Calculated properties

cubic ordered LiI0.75Br0.25 [Pm-3m]; PBEsol (remark: doubtful: the cell and its end members may not have kept one structure); enthalpy of mixing ΔH_mix from the Fm-3m end members LiBr and LiI: 18.33 meV atom⁻¹